Computed values

Compound	Symmetry	Case	Functional	Remark	Maximum zone-center phonon frequency (no LO-TO splitting) [cm-1]
MgO2Zn	P3m1, No. 156	-1.5% biaxial strain in the (0001) plane	DFT (LDA)	without LO-TO splitting	567